Task: estimate the rev-vdW-DF2 result for the elementary step CO* -> C* + O* on the Ru(10$\bar{1}$5) surface.
Answer: d$_{TS}$(C-O), breaking bond 1.93 Å, imaginary frequency of the transition state (magnitude, rigid slab) 385 cm⁻¹, net Bader charge of the adsorbate at the transition state -1.19 e and ΔE$_{ZPE}$‡ for the forward reaction -0.04 eV

Q: What does rev-vdW-DF2 give for the reaction CH2CH(CH2)O* → CH2CHCH2* + O* on Mo(321)?
A: The d$_{TS}$(C-O), breaking bond is 1.78 Å, the imaginary frequency of the transition state (magnitude, rigid slab) is 490 cm⁻¹, the net Bader charge of the adsorbate at the transition state is -1.45 e and the ΔE$_{ZPE}$‡ for the forward reaction is -0.05 eV.